crystal & system & functional & remark & mean bulk-based ionization potential (IP) of the top and bottom surfaces [eV] \\
\hline
a free-standing (111) film of 5 cation layers cut from monoclinic (P21/c) HfO2 & with 4 × (O added as a peroxide) on each face per 49 Å² cell & one-shot HSE06 on r2SCAN+rVV10 orbitals and geometries & this method missed its lab check; the k-mesh can miss a band edge & 9.20 \\
vacuum-separated Hf₀.₅Zr₀.₅O₂ (111) slab containing 5 cation layers and constructed from the monoclinic structure (space group P21/c) & Hf and Zr in alternate planes, in-plane lattice relaxed, with areas as cut, bare & one-shot HSE06 on r2SCAN+rVV10 orbitals and geometries & this method missed its lab check; the k-mesh can miss a band edge & 7.99 \\
a free-standing (001) film of 6 cation layers cut from monoclinic (P21/c) ZrO2 & 2×1 cell, bare & HSE06 on r2SCAN+rVV10 geometries & this method missed its lab check; the k-mesh can miss a band edge & 9.07 \\